DFT results

[r2SCAN] AuScW2N4 in R-3m, no. 166: net magnetic moment = 0.00 μB/atom
[r2SCAN] Hf9Si8N16 in C2/m, no. 12: net magnetic moment = 0.00 μB/atom
[r2SCAN+U+rVV10] Cu2Ti3O8 in C2/m, no. 12: net magnetic moment = 0.00 μB/atom
[r2SCAN+rVV10] CsNbN2 in I-42d: net magnetic moment = 0.00 μB/atom
[r2SCAN] NiCo3Sn6Te6 in R-3 (remark: the magnetic order is undecided): net magnetic moment = 0.06 μB/atom
[r2SCAN+rVV10] CsAuSn14Te14 in I4/m, no. 87: net magnetic moment = 0.00 μB/atom
[r2SCAN+rVV10] MgCdBe2Te4 in Pc, no. 7: net magnetic moment = 0.00 μB/atom
[r2SCAN] TaNbIr5Zn2 in C2/m: net magnetic moment = 0.00 μB/atom
[HSE06] Ga24RhB7N32 in P1, no. 1: net magnetic moment = 0.00 μB/atom
[r2SCAN] KNaLaInPb4 in P4/mmm, no. 123: net magnetic moment = 0.00 μB/atom
[r2SCAN] AgIrO3 in P-1: net magnetic moment = 0.00 μB/atom
[r2SCAN+rVV10] CuMg3AlTe5 in P2_1, no. 4: net magnetic moment = 0.00 μB/atom
[r2SCAN] YAlGeTe in P-3m1: net magnetic moment = 0.00 μB/atom
[r2SCAN] K2LiVO4 in C2/m, no. 12: net magnetic moment = 0.00 μB/atom
[r2SCAN+rVV10] Mg6TiSe8 in Fm-3m, no. 225: net magnetic moment = 0.00 μB/atom
[r2SCAN] ordered MoSe1.5S0.5 in R3m, no. 160: net magnetic moment = 0.00 μB/atom
[r2SCAN+U] AgCo7Au8O16 in P-3m1, no. 164: net magnetic moment = 0.00 μB/atom
[r2SCAN] NiTi7O16 in P2/c, no. 13: net magnetic moment = 0.00 μB/atom
[r2SCAN] In17RuWMo2O36 in P1, no. 1: net magnetic moment = 0.09 μB/atom
[HSEsol] SrZnO2 in Pnma, no. 62: net magnetic moment = 0.00 μB/atom
[HSE06] AlTi3O8 in Pmmn, no. 59 (remark: the magnetic order is undecided): net magnetic moment = 0.08 μB/atom
[r2SCAN] Zr32O9N27 in P31m, no. 157: net magnetic moment = 0.00 μB/atom
[r2SCAN] NaTi2(PO4)3 in R-3c: net magnetic moment = 0.00 μB/atom
[HSE06] Ca3MgGa6O12(O2) in Cm, no. 8: net magnetic moment = 0.00 μB/atom